Calculated properties

compound  symmetry  system  theory  E_surf [J m-2]
La2ZnRhO6  #14  (010) slab, outermost layer 2 O, subsurface La  r2SCAN  1.31
TlBF4  Pnma  (101) surface, ending in Tl over 2 F  r2SCAN  0.15
VFe4AlSi2  R-3m  (11-20) surface, ending in VFe4AlSi2 over VFe4AlSi2  r2SCAN  2.89
SrMgAu2Ga2  P-3m1  (0001) surface, ending in half a plane of Sr over Ga  r2SCAN  0.96
half-Heusler TiCoAs  -  (100) slab, outermost layer half a layer of Co, subsurface TiAs  r2SCAN  2.40
β-brass (CuZn)  #221  (111) slab, outermost layer half a layer of Cu, subsurface Zn  r2SCAN  1.52
Ba2SrTi3O9  #35  (010) slab, outermost layer half a layer of O, subsurface BaTiO, 2 O and SrTiO  r2SCAN  1.13
ordered Ba0.5Ca0.5Fe2O4  #162  (0001) slab, outermost layer half a layer of BaO2, subsurface 2 Fe  r2SCAN+U  1.31